Calculated properties

Within r²SCAN+rVV10, a free-standing (001) film of 8 cation layers cut from polar orthorhombic (Pca21) ZrO2 (polar axis c, 1×2 cell, with 1 × (O²⁻ added on the positive face and O²⁻ taken off on the negative face) per 53 Å² cell) (remark: not checked against measurements) is found to have an average bond length in cation layer 1 from the positive polar surface of 2.051 angstrom, an average bond length in cation layer 2 from the positive polar surface of 2.139 angstrom, an average bond length in cation layer 3 from the positive polar surface of 2.155 angstrom, an average bond length in cation layer 4 from the positive polar surface of 2.149 angstrom, an average bond length in cation layer 5 from the positive polar surface of 2.149 angstrom and an average bond length in cation layer 6 from the positive polar surface of 2.148 angstrom.
a Pca2_1 HfO2 (011) slab in vacuum (8 cation layers) (polar along c, peroxide formed by adding 3 O to each face of the 37 Å² cell) was studied in r²SCAN+rVV10 (remark: not checked against measurements), where its average bond length in cation layer 1 from the positive polar surface equals 2.128 angstrom, its average bond length in cation layer 2 from the positive polar surface equals 2.122 angstrom, its average bond length in cation layer 3 from the positive polar surface equals 2.115 angstrom, its average bond length in cation layer 4 from the positive polar surface equals 2.117 angstrom, its average bond length in cation layer 5 from the positive polar surface equals 2.115 angstrom and its average bond length in cation layer 6 from the positive polar surface equals 2.114 angstrom.
a free-standing (011) film of 12 cation layers cut from polar orthorhombic (Pca21) Hf0.5Zr0.5O2 (polar axis c, Hf and Zr in alternate planes, with 1 × (OH⁻ added on the positive face and H⁺ added on the negative face) per 37 Å² cell) was studied in r²SCAN+rVV10 (remark: not checked against measurements), where its average bond length in cation layer 1 from the positive polar surface equals 2.083 angstrom, its average bond length in cation layer 2 from the positive polar surface equals 2.134 angstrom, its average bond length in cation layer 3 from the positive polar surface equals 2.143 angstrom, its average bond length in cation layer 4 from the positive polar surface equals 2.140 angstrom, its average bond length in cation layer 5 from the positive polar surface equals 2.140 angstrom and its average bond length in cation layer 6 from the positive polar surface equals 2.139 angstrom.